r2SCAN run on La₂NCl in No. 166 finished: volume = 22 Å³ per atom
r2SCAN+rVV10 run on Na₃C in No. 147 finished: energy of formation = 0.0 eV per atom
r2SCAN+rVV10 run on CaBaNH in No. 186 finished: volume = 19 Å³ per atom
r2SCAN, for the best-conducting or the mean polarisation run on ZnNi₂Sc in No. 225 finished: energy of the lowest plasmon for the best-conducting or the mean polarisation = 6.41 eV